Computed values

Crystal & Space group & System & Functional & Frequency below which heat is carried in 100 nm grains (50%) [cm-1] & Frequency below which heat is carried in 100 nm grains (90%) [cm-1] \\
\hline
MgZnHfO$_4$ & Imma & at 600 K & DFT (r2SCAN) & 74 & 235 \\
ordered Sr$_{0.75}$Ca$_{0.25}$SnO$_3$ & Pm & at 300 K & DFT (r2SCAN) & 79 & 363 \\
YMgCrS$_4$ & Imma & at 600 K & DFT (r2SCAN) & 59 & 185 \\
Ba$_6$TeS$_5$ & C2/m & at 300 K & r2SCAN+rVV10 & 44 & 95 \\
Pd2Sn & Pnma & at 300 K & DFT (r2SCAN) & 53 & 128 \\
burnt lime (CaO) & P6$_3$/mmc & at 300 K & DFT (r2SCAN) & 148 & 264 \\
La$_3$InO$_6$ & Cmc2$_1$ & at 600 K & DFT (r2SCAN) & 50 & 166 \\
Hf3ZrS8 & R-3m & at 300 K & r2SCAN+rVV10 & 53 & 122 \\